| Crystal | Space group | Case | Method | Remark | Result |
|---|---|---|---|---|---|
| zinc lead silicide (Zn5Pb3Si4) | P-43m | - | DFT-r2SCAN | - | density of states N(E) averaged over approximately EF ± 0.4 eV 0.327 states/eV per atom |
| In2GaSe2S | P3m1 | neutral V_Ga (site 1 of 2), 36 atoms per supercell, pure elements as reference | r2SCAN+D3(BJ) | - | defect formation energy 2.44 eV |
| Ni-Pd-Ag compound NiPd4Ag3 | Fmmm | - | DFT-PBEsol | - | mean atomic volume 14.8 Å³/atom |
| vanadium rhenium molybdenum sulfide (V2ReMoS8) | Pmm2 | neutral H_i, 24-atom host supercell | r2SCAN+rVV10 | - | density of states N(E) averaged over approximately EF ± 0.4 eV 0.166 states/eV per atom |
| niobium silicide (Nb3Si2) | P4/mbm | - | rSCAN | - | density of states N(E) averaged over approximately EF ± 0.4 eV 0.540 states/eV per atom |
| La-Nb-Al compound LaNb2Al4 | I4/mmm | - | DFT-HSE06 | - | theoretical band gap 0.00 eV |
| Mg-Sc-Rh-In compound MgScRhIn3 | Pmma | La_Sc, substitution level 1/4 | MS-B86bl | - | density of states N(E) averaged over approximately EF ± 0.4 eV 0.368 states/eV per atom |
| PdNiGeSi(100) surface | Pmn21 | 10.0 Å thick | DFT-PBEsol | - | density of states N(E) averaged over approximately EF ± 0.2 eV 0.353 states/eV per atom |
| Sr-Pt-Ga compound SrPtGa | P-6m2 | - | DFT-PBEsol | - | formation energy from the elements -0.77 eV per atom |
| MoSSe | - | sheet | DFT-PBEsol | doubtful | EA 4.35 eV |
| TaNb2Ru5 | Pbam | (100) surface, 10.8 Å film | DFT-PBEsol | - | theoretical band gap 0.00 eV |
| La5Ni2Sb | Fmmm | Si substituting for Sb, 1 in 4 | PET-OMat-S (machine-learned potential) | - | substitutional energy 1.01 eV |
| scandium palladium phosphide (ScPdP) | P31m | neutral V_P (next to 6 Pd and 3 Sc), 27 atoms per supercell, pure elements as reference | DFT-HSE06 | doubtful: it includes the strain energy of another functional's geometry | defect formation energy 2.13 eV |
| ordered In0.6Al0.4P0.2As0.8(100) surface | Imm2 | 4.1 Å thick | DFT-HSE06 | - | theoretical band gap 2.32 eV |
| Al3B2As5 | I-4m2 | neutral V_Al (site 1 of 2), 50 atoms per supercell, pure elements as reference | PET-OMat-S+D3(BJ) (machine-learned potential) | - | defect formation energy 2.09 eV |
| C14 Laves phase ScTc2(10-10) surface | P63/mmc | 13.5 Å thick | DFT-r2SCAN | - | γ_surf 2.26 J m⁻² |
| Hf4GaAsN2 | P-6m2 | - | DFT (LDA) | - | density of states N(E) averaged over approximately EF ± 0.2 eV 0.314 states/eV per atom |
| TeBr4 | C2/c | neutral V_Br (1-fold site), tellurium-rich, 30 atoms/cell | rVV10 | doubtful: it relaxed to a cell whose proportions differ from the given one's by over 8% | defect formation energy 0.70 eV |
| K4Sc2In2PO7 | P1 | middle impurity pair | DFT-HSE06 | - | closest separation of the P atom pair 2.249 Å |
| CaPb4S5 | I4/m | Al substituting for Pb, 1 in 12 | DFT (LDA) | - | substitutional energy 0.00 eV |
| In3Al2N3P2 | Cm | - | DFT-PBEsol | - | elastic Debye temperature θD 411.4 K |
| Cu2ZnSnS4 | Pmn21 | Nb substituting for Sn, 1 in 4 | DFT-r2SCAN | - | a-axis lattice constant 7.622 Å; length of lattice vector b 6.577 Å; length of lattice vector c 6.289 Å; average bond length at the dopant site (4 nearest neighbors) 2.369 Å; change in average atomic volume -0.615 % |
| Pt-Cu-Al compound Pt3Cu2Al10 | I4/mmm | neutral V_Al (next to 4 Cu), 30-atom host supercell | DFT-HSE06 | - | density of states N(E) averaged over approximately EF ± 0.4 eV 0.334 states/eV per atom |
| Zr-Nb-Pd compound Zr3NbPd2 | P4/mmm | (110) face, 9.5 Å thick | DFT (LDA) | - | density of states N(E) averaged over approximately EF ± 0.2 eV 1.389 states/eV per atom |